First-principles data

| formula | symmetry | system | theory | remark | result |
|---|---|---|---|---|---|
| B3 Li1 S6 Sr1 | Cc | - | DFT (PBE) | doubtful | hole mass (harmonic mean over directions) 1.620 m_e |
| Cl1 Cs1 I2 Pb1 | P4/mmm | - | DFT (r2SCAN) | - | hole mass (harmonic mean over directions) 0.171 m_e |
| rock salt magnesium sulfide | Fm-3m | - | DFT (PBE) | - | hole mass (harmonic mean over directions) 0.496 m_e; highest zone-centre vibration of the computed cell 292.3 cm⁻¹ |
| Ga2 In4 S1 Se5 | Cm | 2D form, N = 2 layers | DFT (LDA) | - | hole mass (harmonic mean over directions) 2.372 m_e |